DFT results

With r2SCAN with HSE06 band edges, we obtain for the 4H-SiC(000-1)–niobium dihydride interface (remark: this method failed its lab check) an n-type Schottky barrier height of 1.32 eV and a p-type Schottky barrier height of 1.81 eV.